Computed values

We ran DFT-PBEsol on LaScSi<sub>2</sub>O<sub>7</sub> (space group C2) (remark: doubtful) and found that its hole mass (harmonic mean over directions) is 1.971 m_e.